According to PBEsol+SOC, an Ag_Ti center in ramsdellite-type TiO2 (1 in 8) has a total magnetization of the cell of 0.996 μ_B, a largest local magnetic moment (spin contribution) of 0.333 μ_B and a max. abs. orbital moment on a single atom of 0.041 μ_B. According to DFT (r2SCAN), a Zn_Ga center in GaLiK2F6 (Fm-3m, #225) (1 in 4) has a total magnetization of the cell of 1 μ_B and a largest local magnetic moment (spin contribution) of 0.266 μ_B. According to MS0, a V_N^0 center in Al3Sc3N2O6 (C2/m, #12) (28-atom cell) has a total magnetization of the cell of 0.998 μ_B and a largest local magnetic moment (spin contribution) of 0.279 μ_B. At the r²SCAN+rVV10 level, a neutral Mn vacancy (site 2 of 2) in K2Mn3S4 (P2/c) (36-atom cell) (remark: not the ground state) shows a total magnetization of the cell of 53 μ_B and a largest local magnetic moment (spin contribution) of 4.315 μ_B. At the hybrid DFT (HSE06) level, an In_V center in tetragonal VLaO4 (I41/amd, #141) (1 in 6) (remark: doubtful) shows a total magnetization of the cell of 0.000 μ_B and a largest local magnetic moment (spin contribution) of 0.078 μ_B. According to DFT (PBEsol), Pb substituting for Na (site 1 of 2) in Na2Li2NpO5 (Cm) (1 in 8) has a total magnetization of the cell of 5 μ_B and a largest local magnetic moment (spin contribution) of 1.186 μ_B. According to BEEF-vdW, Bi substituting for Be in zinc-blende BeS (F-43m) (3.7% Bi) (remark: doubtful: the moment doesn't fit the electron count, so bands are partly filled on this k-mesh) has a total magnetization of the cell of 0.538 μ_B and a largest local magnetic moment (spin contribution) of 0.100 μ_B. At the DFT (PBEsol) level, a Zn_Co center in CoAgF4 (Cmmm, #65) (1 in 4) (remark: not the ground state; doubtful: the moment doesn't fit the electron count, so bands are partly filled on this k-mesh) shows a total magnetization of the cell of 10.81 μ_B and a largest local magnetic moment (spin contribution) of 2.841 μ_B.